Calculated properties

Task: estimate the RPBE//rev-vdW-DF2 result for an adlayer of MeCp on Rh(111) (1.57 nm² cell) (remark: not checked against measurements; a forced packing, past saturation).
Answer: average formation energy per adsorbate at a coverage of 4.5 nm⁻², relative to gas-phase CH<sub>4</sub> and H<sub>2</sub> 8.13 eV